Simulation summary

compound, system, functional, remark, result
reaction cyclo[C(CH2CH3)CH2CHCHCHCH]* → PhEt* + H* on Ru(10-11), PhEt: ethylbenzene, r2SCAN+rVV10//rev-vdW-DF2, the same calculation in rev-vdW-DF2 missed its lab check, reaction barrier measured from the adsorbed reactant 0.29 eV
CH3OH(ads) → CH2OH(ads) + H(ads) on the Mo(321) surface, -, rev-vdW-DF2, this method missed its lab check, reaction barrier measured from the adsorbed reactant 0.67 eV; transition-state energy referenced to the vapour-phase reactant -0.37 eV